First-principles data

With r²SCAN+rVV10, we obtain for the reaction ZnEt2 → ZnEt* + Et* (ZnEt2 = diethylzinc) at a full inhibitor layer of aniline (bound by aniline → C6H6N* + ½ H2; 4.5 per nm²), less one molecule per cell, on pristine (100) surface of TiN (slab cell with a surface area of 1.78 nm²) (remark: not checked against measurements) an ETS relative to the separated reactants of -0.34 eV, an inhibitor-induced shift in transition-state energy (inhibited minus uninhibited surface, each at its best site) of -0.41 eV and a reaction energy to the adsorbed products, relative to the separated reactants of -0.85 eV.